Computed values

When Li₄Al₄Ti₂Nb₄WO₂₅ in P1 is calculated with r2SCAN, the incompressibility is 170 GPa.
When magnesium tellurite molybdate in P2₁2₁2 is calculated with r2SCAN+rVV10, the incompressibility is 68 GPa.
We ran r2SCAN on bismuth zinc titanate in Pc and found that its incompressibility is 61 GPa.
When KAcS₂ in Fd3̄m is calculated with r2SCAN+rVV10, the incompressibility is 41 GPa.